Calculated properties

Formula & Space group & System & Theory & Remark & Result \\
\hline
NiZnGa & P42/mmc & neutral Ni-on-Ga antisite, 24-atom cell & HSE12s & - & density of states within about 0.4 eV of the Fermi level 0.323 states/eV per atom \\
MgPd2Au5 & Pbam, orthorhombic & neutral antisite Au on the Pd sublattice, 32-atom supercell & AM05 & - & density of states within about 0.4 eV of the Fermi level 0.277 states/eV per atom \\
Co2NiPt3Cu8 & C2, monoclinic & - & DFT (r2SCAN) & - & density of states within about 0.4 eV of the Fermi level 0.589 states/eV per atom; spin polarisation near the Fermi level -36.93 %; largest spin moment on one atom 2.018 μB \\
Sr3PtGa3Ge2 & P31m, trigonal & neutral Sr vacancy, 27-atom supercell & SOGGA & - & density of states within about 0.4 eV of the Fermi level 0.419 states/eV per atom \\
rock-salt tantalum monocarbide & Fm-3m, cubic & substitutional Cr impurity at the Ta site, 1 out of 16 & DFT (r2SCAN) & - & density of states within about 0.4 eV of the Fermi level 0.316 states/eV per atom; spin polarisation near the Fermi level 4.65 %; largest spin moment on one atom 2.279 μB \\
TiNb5Mo6 & Immm, orthorhombic & neutral antisite Ti on the Mo sublattice (next to 7 Nb and 1 Ti), 24-atom supercell & r2SCAN+SOC & - & density of states within about 0.4 eV of the Fermi level 0.903 states/eV per atom \\
HgSb2 & P-3m1 & Bi substituting for Sb, 8.33% Bi & HSE03 & - & density of states within about 0.4 eV of the Fermi level 0.295 states/eV per atom \\
WMo10 & C2/m, monoclinic & - & hybrid DFT (HSE06) & - & density of states within about 0.4 eV of the Fermi level 0.453 states/eV per atom \\
Y4Lu4C3N & C2/m, monoclinic & - & DFT (r2SCAN) & - & density of states within about 0.4 eV of the Fermi level 0.604 states/eV per atom; energy of mixing from Y8C3N and Lu8C3N in the R-3m structure 2.743 meV/atom \\
YNiSi & I41md, tetragonal & substitutional Co impurity at the Ni site, 1 out of 10 & DFT (PBEsol) & - & density of states within about 0.4 eV of the Fermi level 0.744 states/eV per atom \\
Tl2WCl4Br2 & C2/m & neutral Tl vacancy, 36-atom cell & HSE03 & doubtful: the run may have ended in a false, metastable or unconverged electronic or spin state & density of states within about 0.4 eV of the Fermi level 0.439 states/eV per atom \\
Mn3Fe6CoPt2 & Pmm2, orthorhombic & neutral Mn vacancy (site 1 of 3), 48-atom supercell & DFT (r2SCAN) & - & density of states within about 0.4 eV of the Fermi level 0.733 states/eV per atom; spin polarisation near the Fermi level -47.67 %; net spin moment of the cell 114.8 μB; largest spin moment on one atom 3.464 μB \\
Ca2ScRh7P3 & I-4m2, tetragonal & - & DFT (PBEsol) & - & density of states within about 0.4 eV of the Fermi level 0.616 states/eV per atom \\
Ti6ZnTe2 & P-62m, hexagonal & - & DFT (LDA) & - & density of states within about 0.4 eV of the Fermi level 0.904 states/eV per atom \\
Fe4Ir7Ni & P-3m1 & - & OFR2 & doubtful & density of states within about 0.4 eV of the Fermi level 1.034 states/eV per atom; spin polarisation near the Fermi level 5.81 %; largest spin moment on one atom 2.557 μB \\
Pt18Ge11As & Amm2 & - & BEEF-vdW & - & density of states within about 0.4 eV of the Fermi level 0.391 states/eV per atom \\
Au13Cu3 & Amm2 & neutral Au vacancy (site 5 of 7), 32-atom cell & r2SCAN+SOC & - & density of states within about 0.4 eV of the Fermi level 0.280 states/eV per atom \\
Ca3Pd8Au & Cm & neutral Ca vacancy (next to 3 Au, 1 Ca and 12 Pd), 36-atom cell & DFT (r2SCAN) & - & density of states within about 0.4 eV of the Fermi level 0.545 states/eV per atom \\
Cu4Zn8Sn & C2/m, monoclinic & substitutional Cd impurity at the Zn site (14-fold site), 1 out of 16 & HISS & - & density of states within about 0.4 eV of the Fermi level 0.239 states/eV per atom \\
TiRhCo2 & P4/mmm, tetragonal & neutral Ti vacancy, 32-atom supercell & DFT (PBEsol) & - & density of states within about 0.4 eV of the Fermi level 1.385 states/eV per atom; spin polarisation near the Fermi level -14.94 %; net spin moment of the cell 7.041 μB; largest spin moment on one atom 0.639 μB \\
MgIn2Ga9 & P4/mmm, tetragonal & neutral In vacancy, 24-atom supercell & DFT (r2SCAN) & doubtful: it relaxed to a cell whose proportions differ from the given one's by over 8% & density of states within about 0.4 eV of the Fermi level 0.378 states/eV per atom \\
NbPdCu4 & F-43m & neutral B interstitial, 24-atom cell & hybrid DFT (HSE06) & - & density of states within about 0.4 eV of the Fermi level 0.335 states/eV per atom \\
LaY3Ag4O4 & I4mm, tetragonal & - & DFT (PBEsol) & - & density of states within about 0.4 eV of the Fermi level 0.224 states/eV per atom; energy of mixing from LaAgO and YAgO in the P4/nmm structure 4.532 meV/atom \\
AgCu7 & Cmmm, orthorhombic & - & r2SCAN+D4 & - & density of states within about 0.4 eV of the Fermi level 0.278 states/eV per atom \\
LaRu2GeN & Cmcm, orthorhombic & neutral La vacancy, 30-atom supercell & DFT (r2SCAN) & - & density of states within about 0.4 eV of the Fermi level 0.572 states/eV per atom \\
BaSr2ReO6 & I4/m, tetragonal & - & DFT (PBEsol) & - & density of states within about 0.4 eV of the Fermi level 0.410 states/eV per atom; spin polarisation near the Fermi level 32.54 %; largest spin moment on one atom 0.354 μB \\
Mg5Pt3 & P-1, triclinic & - & WC & - & density of states within about 0.4 eV of the Fermi level 0.345 states/eV per atom \\
CaMgAl4 & F-43m, cubic & neutral antisite Al on the Mg sublattice, 48-atom supercell & SOGGA & doubtful & density of states within about 0.4 eV of the Fermi level 0.554 states/eV per atom \\
LaRh3Ga2 & P6/mmm, hexagonal & substitutional Hg impurity at the Ga site, 8.33% Hg doping & DFT (PBEsol) & - & density of states within about 0.4 eV of the Fermi level 0.526 states/eV per atom \\
FeIr4ZnGa2 & P4/mmm, tetragonal & substitutional Sn impurity at the Ga site (site 1 of 2), 1 out of 8 & DFT (r2SCAN) & doubtful: the average over energy may be far from the value at the Fermi level itself, and can even change the other way & density of states within about 0.4 eV of the Fermi level 0.215 states/eV per atom; spin polarisation near the Fermi level -2.97 % \\
NiPtAl & Pnma, orthorhombic & - & DFT (r2SCAN) & - & density of states within about 0.4 eV of the Fermi level 0.497 states/eV per atom; shear modulus (Hill average) 59.46 GPa; Young's modulus (Hill average) 162.7 GPa; energy of mixing from Pt2Al and Ni2Al in the Pnma structure -21.16 meV/atom; Poisson's ratio (Hill average) 0.368; longitudinal speed of sound in a polycrystal 4.891 km/s \\
TiPd2Zn & I4/mmm, tetragonal & - & hybrid DFT (HSE06) & doubtful: the average over energy may be far from the value at the Fermi level itself, and can even change the other way & density of states within about 0.4 eV of the Fermi level 0.421 states/eV per atom \\